DFT results

Crystal, Symmetry, Functional, Theoretical least direct gap [eV], Theoretical band gap with spin-orbit coupling [eV]
Sr2InSe4, P-1, hybrid DFT (HSE06), 1.79, 1.78